Computed values

Q: What does derived from our DFT code (r²SCAN) and from the RPA on formation and cohesion (on r²SCAN's orbitals) give for TiTa₂VCr₅ in R-3m?
A: The excess of the RPA's formation energy over the functional's is -0.15 eV per atom.

Task: estimate the derived from VASP (r²SCAN) and from the RPA on formation and cohesion (on r²SCAN's orbitals) result for CaCuN in P4₂/mmc.
Answer: excess of the RPA's formation energy over the functional's 0.08 eV per atom